InMg2Zn [Fm-3m, cubic]; r2SCAN; ρ: 4.74 g cm⁻³; formation energy ΔEcp relative to the most competing phases: 81 meV atom⁻¹; cohesive energy (E_coh): 1.88 eV/atom; DOS(EF): 0.34 per eV per atom
AgKS4Y2 [R-3m, rhombohedral]; r2SCAN; ρ: 3.98 g cm⁻³; formation energy ΔEcp relative to the most competing phases: 17 meV atom⁻¹; cohesive energy (E_coh): 4.83 eV/atom
CaPdCd [P-62m]; r2SCAN; ρ: 6.44 g cm⁻³; formation energy ΔEcp relative to the most competing phases: -8 meV atom⁻¹; cohesive energy (E_coh): 3.04 eV/atom; DOS(EF): 0.36 per eV per atom
O2RbSc [P6_3/mmc, hexagonal]; r2SCAN; ρ: 4.61 g cm⁻³; cohesive energy (E_coh): 5.55 eV/atom
AsFeTa [F-43m, cubic]; r2SCAN; ρ: 11.43 g cm⁻³; formation energy ΔEcp relative to the most competing phases: 53 meV atom⁻¹; cohesive energy (E_coh): 5.53 eV/atom
C2Y [C2/m, monoclinic]; r2SCAN; ρ: 4.76 g cm⁻³; formation energy ΔEcp relative to the most competing phases: 43 meV atom⁻¹; cohesive energy (E_coh): 6.82 eV/atom; DOS(EF): 0.11 per eV per atom; vs lab value: C2Y (CaC2 type, I4/mmm): density = 4.528 g/cm³; C2Y (tetragonal, I4/mmm): cohesive energy = 6.81 eV per atom (atomization energy from thermochemical data at 298 K)
anhydrite (CaO4S); r2SCAN; ρ: 2.97 g cm⁻³; formation energy ΔEcp relative to the most competing phases: -255 meV atom⁻¹; cohesive energy (E_coh): 5.13 eV/atom; vs lab value: density = 2.93 g/cm³ (anhydrite), cohesive energy = 2887.8 kJ/mol (298 K, enthalpy of atomisation at 298.15 K)
AlReRuZr [F-43m, cubic]; r2SCAN+rVV10; ρ: 10.82 g cm⁻³; formation energy ΔEcp relative to the most competing phases: 304 meV atom⁻¹; cohesive energy (E_coh): 6.43 eV/atom; DOS(EF): 1.04 per eV per atom
AuSnSe [P213]; r2SCAN; ρ: 9.20 g cm⁻³; cohesive energy (E_coh): 3.34 eV/atom; DOS(EF): 0.235 per eV per atom
AgSb2Se3I [P21/m]; r2SCAN; ρ: 5.77 g cm⁻³; formation energy ΔEcp relative to the most competing phases: 27 meV atom⁻¹; cohesive energy (E_coh): 2.67 eV/atom
Al2NiPt [Fm-3m, cubic]; r2SCAN; ρ: 9.71 g cm⁻³; formation energy ΔEcp relative to the most competing phases: 40 meV atom⁻¹; cohesive energy (E_coh): 5.23 eV/atom; DOS(EF): 0.37 per eV per atom
SrMgHg2 [Fm-3m]; r2SCAN; ρ: 8.20 g cm⁻³; formation energy ΔEcp relative to the most competing phases: 42 meV atom⁻¹; cohesive energy (E_coh): 1.53 eV/atom; DOS(EF): 0.56 per eV per atom